Computed values

Calculations on an O vacancy with added Cl near the interface of amorphous Al2O3 on amorphous InGaZnO4 (0.7 Å into the amorphous InGaZnO4 from interface 2) with HISS (remark: one site in one model; shallow levels aren't counted) yield a lowest-formation-energy charge state across the whole amorphous InGaZnO₄ band gap of 1 e.

With HISS, we obtain for interstitial H near the interface of amorphous SiO2 on amorphous InGaZnO4 (1.0 Å into the amorphous InGaZnO4 from interface 1, bonded to 1 O at charge +1, bonded to 2 Ga at charge -1) (remark: one site in one model; shallow levels aren't counted) a lowest-formation-energy charge state across the whole amorphous InGaZnO₄ band gap of 1 e.